Calculated properties

Ba3CoC3N3 (No. 176), temperature: 300, carriers: electrons, doping: 19 / r²SCAN / n-type power factor anisotropy at room temperature (AMSET, best-axis peak over worst-axis value at the same doping) 1.3 / peak n-type ZT at room temperature with an assumed lattice thermal conductivity 0.15 / deformation potential constant E_1 for electrons 1.1 eV / ion-clamped dielectric constant passed to AMSET 6.2 / total (electronic + ionic) dielectric constant passed to AMSET 13.9 / effective polar phonon energy 30 meV
LiNbO3-type SnZnO3, temperature: 300, carriers: electrons, doping: 19 / r²SCAN / n-type power factor anisotropy at room temperature (AMSET, best-axis peak over worst-axis value at the same doping) 1.0 / peak n-type ZT at room temperature with an assumed lattice thermal conductivity 0.08 / deformation potential constant E_1 for electrons 8.1 eV / ion-clamped dielectric constant passed to AMSET 4.3 / total (electronic + ionic) dielectric constant passed to AMSET 15.8 / effective polar phonon energy 58 meV
AlIn3O6 (No. 148), temperature: 300, carriers: electrons, doping: 19 / r²SCAN / n-type power factor anisotropy at room temperature (AMSET, best-axis peak over worst-axis value at the same doping) 1.1 / peak n-type ZT at room temperature with an assumed lattice thermal conductivity 0.11 / deformation potential constant E_1 for electrons 5.9 eV / ion-clamped dielectric constant passed to AMSET 4.0 / total (electronic + ionic) dielectric constant passed to AMSET 10.7 / effective polar phonon energy 72 meV